| formula | symmetry | system | method | remark | result |
|---|---|---|---|---|---|
| added Sc atom in organosilicate glass (SiCOH), methyl-to-silicon ratio 2:3 | - | in charge state +1, mean value across supercells | r2SCAN meta-GGA | the glass is a bond-switching model; charge or spin leaves the guest in some cells; an electronic state is unsure; a saddle is unconfirmed | Q_Bader(Sc) at the saddle point of the migration path 1.76 e; net spin moment at the transition state of migration 0.0 μB; nearest-neighbor distance of Sc at the transition state of migration 1.86 Å; host strain energy at the saddle point of the hop 7.95 eV |
| HfC | Fm-3m | Sc migration by the vacancy mechanism, on Hf's site, paired with a vacancy of Hf | r2SCAN meta-GGA | - | net Bader charge of the Sc atom in the transition state 1.71 e; magnetic moment of Sc at the transition state 0 μB; transition-state relaxation volume 4.7 Å³; shortest Sc–C separation in the transition-state geometry 2.11 Å |